DFT results

According to DFT-r2SCAN, the titanium-magnesium pair (Ti(Si)–Mg(Si)) in 4H-silicon carbide (on a hexagonal Si lattice site and a quasi-cubic Si lattice site, respectively, total spin moment 3 μB in the +1 charge state and 2 μB in the 0 charge state) (remark: the spin is unsure; the pair isn't bound at some charges; one charge would lose its carrier to a band; such values missed their lab check) has a full width at half maximum of the emission band at 0 K for electron capture at charge +1 of 0.31 eV.
At the DD-r²SCAN level, the vacancy-sulfur pair (V(O)–S(O)) in baddeleyite-type hafnia (O sites: CN = 3 to Hf, d_avg = 2.08 Å, and CN = 3 to Hf, d_avg = 2.08 Å, M = 1 μB (q = +3), 0 μB (q = +2), metastable at q = +2) (remark: it has rearranged away from the named sites; one charge is never the lowest (negative U); such values missed their lab check) shows a full width at half maximum of the emission band at 0 K for electron capture at charge +3 of 0.59 eV.